Computed values

We ran r2SCAN on AlBN$_{2}$ (R3m, #160) (-1% biaxial strain in the (0001) plane) (remark: doubtful) and found that its hole mass (harmonic mean over directions) is 0.682 m_e.
When GeSi2 (I-4m2) (-2% uniaxial strain along [001]) is calculated with GFN1-xTB (tight binding) (remark: doubtful: the gap is so narrow that the bands may be inverted), the hole mass (harmonic mean over directions) is 0.262 m_e.
When K$_{3}$Cd$_{2}$Cl$_{7}$ (I4/mmm, #139) is calculated with r2SCAN (remark: doubtful), the hole mass (harmonic mean over directions) is 4.746 m_e.
When Na3GaO3 (C2/m) is calculated with PBEsol (remark: doubtful), the hole mass (harmonic mean over directions) is 3.982 m_e.